With r2SCAN, we obtain for TiBiCaO5 (space group P2_1/c) (remark: has imaginary modes) a most negative phonon frequency of -428 1/cm.

With r2SCAN, we obtain for magnesium fluorotitanate (space group Fm-3m) (remark: has imaginary modes) a most negative phonon frequency of -33 1/cm, a max. phonon frequency of 738 1/cm and a highest zone-center longitudinal optical phonon frequency of 738 1/cm.

Calculations on orthorhombic platinum monosilicide with r2SCAN (remark: has imaginary modes) yield a most negative phonon frequency of -29 1/cm and a max. phonon frequency of 420 1/cm.

Calculations on SnBa2TeS5 (space group Cmc2_1) with r2SCAN+rVV10 (remark: has imaginary modes) yield a most negative phonon frequency of -77 1/cm and a max. phonon frequency of 332 1/cm.

With r2SCAN, we obtain for V3AuO9 (space group C2/c) (remark: has imaginary modes) a most negative phonon frequency of -40 1/cm and a max. phonon frequency of 1060 1/cm.

With r2SCAN+U, we obtain for CuMg6MnO8 (space group P4/mmm) (remark: has imaginary modes) a most negative phonon frequency of -296 1/cm.

Calculations on LuGaO3 (space group P63/mmc) with r2SCAN (remark: has imaginary modes) yield a most negative phonon frequency of -100 1/cm and a max. phonon frequency of 719 1/cm.

Calculations on AuCoSe2 (space group R-3m) with r2SCAN (remark: has imaginary modes) yield a most negative phonon frequency of -13 1/cm.

Calculations on SbPO4 (space group Cmcm) with r2SCAN (remark: has imaginary modes) yield a most negative phonon frequency of -70 1/cm, a max. phonon frequency of 1199 1/cm and a highest zone-center longitudinal optical phonon frequency of 1199 1/cm.

With r2SCAN, we obtain for ordered Hf0.75Ti0.25O2 (space group I-42m) (remark: has imaginary modes) a most negative phonon frequency of -23 1/cm, a max. phonon frequency of 798 1/cm and a highest zone-center longitudinal optical phonon frequency of 792 1/cm.

With r2SCAN+rVV10, we obtain for Sn2In2Te5 (space group C2/m) (remark: has imaginary modes) a most negative phonon frequency of -12 1/cm.

With r2SCAN, we obtain for Ag3SBr (space group Cmcm) (remark: has imaginary modes) a most negative phonon frequency of -47 1/cm, a max. phonon frequency of 303 1/cm and a highest zone-center longitudinal optical phonon frequency of 303 1/cm.

With r2SCAN, we obtain for Ti7Ba2O16 (space group R-3) (remark: has imaginary modes) a most negative phonon frequency of -57 1/cm and a max. phonon frequency of 778 1/cm.

With r2SCAN, we obtain for ULi4K2O6 (space group P-3m1) (remark: has imaginary modes) a most negative phonon frequency of -191 1/cm and a max. phonon frequency of 746 1/cm.

Calculations on NbAgBaS4 (space group P2_1/m) with r2SCAN+rVV10 (remark: has imaginary modes) yield a most negative phonon frequency of -16 1/cm, a max. phonon frequency of 485 1/cm and a highest zone-center longitudinal optical phonon frequency of 485 1/cm.

With r2SCAN, we obtain for lithium superoxide (space group P2_1/c) (remark: has imaginary modes) a most negative phonon frequency of -28 1/cm.